Computed values

r2SCAN gives the (Ge_Si–P_Si) defect complex in β-silicon nitride in P6_3/m, No. 176 (total magnetization (μB): 1 for q = 0, 0 for q = -1, metastable minimum for q = 0) (remark: one charge is never the lowest (negative U); it has rearranged away from the named sites; such energies were too low in their lab check) a Franck-Condon photoionization energy for electron release from charge -1 of 4.41 eV and a vertical photoluminescence energy for hole capture at charge -1 of 0.58 eV.